formula	symmetry	method	remark	heat of formation [eV atom⁻¹]
Ba2GeS3	C2/c	SevenNet-l3i5 (machine-learned potential)	-	-1.44
CaMgO6Zr2	Pmn2_1	DFT (PBEsol)	-	-3.26
Al2C2CrHf3	P3m1	SevenNet-0 (machine-learned potential)	-	-0.56
AgZrP2	P4/nmm	HSE06 hybrid DFT	doubtful: it includes the strain energy of another functional's geometry	-0.68
AsCdCuGe2P3	P1	MACE-MPA-0 (machine-learned potential)	-	-0.08
C14H18Cu2Cl4N2	C2/m	PBEsol+D3(BJ)	doubtful: it includes the strain energy of another functional's geometry	-0.15
Hg2Pb6SSe6Te	I4mm	SevenNet-0 (machine-learned potential)	-	-0.40
Au5Cr	C2/m	BEEF-vdW	doubtful: it includes the strain energy of another functional's geometry	0.09
Cl2CrF	Immm	r2SCAN+rVV10	-	-2.05
LuNi5	P6/mmm	SCAN	doubtful: it includes the strain energy of another functional's geometry	-0.31
Zr3In	P63/mmc	MS1	-	-0.29
HfMoN2Zr	Cm	MACE-MPA-0 (machine-learned potential)	-	-1.22